InI2Br (space group P1) by r²SCAN+rVV10 shifted to the HSE06 gap → calculated offset of the absorption onset above the band gap 0.24 eV, direct absorption edge (α = 10 μm⁻¹) 3.17 eV, direct contribution to the absorption coefficient at 589 nm 0.00 per μm, ideal solar cell efficiency for a 0.5 μm thick absorber with direct absorption only 5.8 %
Sc10Ga3Sb3 (space group P-62m, #189) by DFT (r2SCAN) → μ_0M_s 0.025 T, spin polarization ratio at the Fermi level -9 %